DFT results

DFT (r2SCAN) predicts that tetragonal Ba2Pt4InSn3 (space group No. 115) has an ωp of 4.09 eV, a Fermi velocity vF (rms) of 5.15 ×10⁵ m/s, a figure of merit ρ0λ of 15.9 ×10⁻¹⁶ Ω m², a minimum plasma frequency of 3.23 eV, a maximum plasma energy ħω_p of 4.46 eV and a ρλ along the most favorable axis of 13.0 ×10⁻¹⁶ Ω m².
DFT (r2SCAN) gives tetragonal SrCa2YPt (space group No. 123) an ωp of 2.58 eV, a Fermi velocity vF (rms) of 4.06 ×10⁵ m/s, a figure of merit ρ0λ of 32.1 ×10⁻¹⁶ Ω m², a minimum plasma frequency of 2.32 eV, a maximum plasma energy ħω_p of 3.03 eV and a ρλ along the most favorable axis of 22.4 ×10⁻¹⁶ Ω m².
DFT (r2SCAN) gives Ag3InGa2 (space group Pmmn) an ωp of 6.84 eV, a Fermi velocity vF (rms) of 10.4 ×10⁵ m/s, a figure of merit ρ0λ of 11.8 ×10⁻¹⁶ Ω m², a minimum plasma frequency of 6.27 eV, a maximum plasma energy ħω_p of 7.31 eV and a ρλ along the most favorable axis of 10.5 ×10⁻¹⁶ Ω m².
DFT (r2SCAN) predicts that hexagonal BaHfZn4 (space group No. 191) has an ωp of 3.61 eV, a Fermi velocity vF (rms) of 4.34 ×10⁵ m/s, a figure of merit ρ0λ of 18.3 ×10⁻¹⁶ Ω m², a minimum plasma frequency of 1.84 eV, a maximum plasma energy ħω_p of 4.23 eV and a ρλ along the most favorable axis of 14.0 ×10⁻¹⁶ Ω m².
DFT (r2SCAN) gives monoclinic La3PtIn (space group No. 11) an ωp of 2.19 eV, a Fermi velocity vF (rms) of 2.37 ×10⁵ m/s, a figure of merit ρ0λ of 26.8 ×10⁻¹⁶ Ω m², a minimum plasma frequency of 2.01 eV, a maximum plasma energy ħω_p of 2.40 eV and a ρλ along the most favorable axis of 23.7 ×10⁻¹⁶ Ω m².
DFT (r2SCAN) predicts that Ba2CuZn3Sn4 (space group P-4m2) has an ωp of 3.68 eV, a Fermi velocity vF (rms) of 6.82 ×10⁵ m/s, a figure of merit ρ0λ of 26.4 ×10⁻¹⁶ Ω m², a minimum plasma frequency of 2.92 eV, a maximum plasma energy ħω_p of 4.01 eV and a ρλ along the most favorable axis of 22.4 ×10⁻¹⁶ Ω m².
DFT (r2SCAN) gives monoclinic Ta3Nb4Mo2 (space group No. 12) an ωp of 6.71 eV, a Fermi velocity vF (rms) of 5.31 ×10⁵ m/s, a figure of merit ρ0λ of 6.25 ×10⁻¹⁶ Ω m², a minimum plasma frequency of 5.88 eV, a maximum plasma energy ħω_p of 7.83 eV and a ρλ along the most favorable axis of 4.50 ×10⁻¹⁶ Ω m².
r2SCAN+rVV10 gives CdBiSb (space group P3m1) an ωp of 6.02 eV, a Fermi velocity vF (rms) of 9.97 ×10⁵ m/s, a figure of merit ρ0λ of 14.5 ×10⁻¹⁶ Ω m², a minimum plasma frequency of 5.87 eV, a maximum plasma energy ħω_p of 6.31 eV and a ρλ along the most favorable axis of 13.6 ×10⁻¹⁶ Ω m².
DFT (r2SCAN) predicts that orthorhombic Rh5PdIn6 (space group No. 65) has an ωp of 4.78 eV, a Fermi velocity vF (rms) of 5.18 ×10⁵ m/s, a figure of merit ρ0λ of 13.0 ×10⁻¹⁶ Ω m², a minimum plasma frequency of 4.23 eV, a maximum plasma energy ħω_p of 5.19 eV and a ρλ along the most favorable axis of 10.3 ×10⁻¹⁶ Ω m².
DFT (r2SCAN) predicts that monoclinic Ag3In2Ga5 (space group No. 15) has an ωp of 5.42 eV, a Fermi velocity vF (rms) of 8.33 ×10⁵ m/s, a figure of merit ρ0λ of 14.8 ×10⁻¹⁶ Ω m², a minimum plasma frequency of 4.15 eV, a maximum plasma energy ħω_p of 6.24 eV and a ρλ along the most favorable axis of 11.8 ×10⁻¹⁶ Ω m².
DFT (r2SCAN) predicts that Y5Cu4Ag (space group P4/mmm) has an ωp of 4.88 eV, a Fermi velocity vF (rms) of 5.99 ×10⁵ m/s, a figure of merit ρ0λ of 12.6 ×10⁻¹⁶ Ω m², a minimum plasma frequency of 4.59 eV, a maximum plasma energy ħω_p of 5.02 eV and a ρλ along the most favorable axis of 11.5 ×10⁻¹⁶ Ω m².
DFT (r2SCAN) predicts that tetragonal Pd5Au2Zn (space group No. 139) has an ωp of 5.26 eV, a Fermi velocity vF (rms) of 4.90 ×10⁵ m/s, a figure of merit ρ0λ of 10.1 ×10⁻¹⁶ Ω m², a minimum plasma frequency of 4.78 eV, a maximum plasma energy ħω_p of 5.49 eV and a ρλ along the most favorable axis of 9.02 ×10⁻¹⁶ Ω m².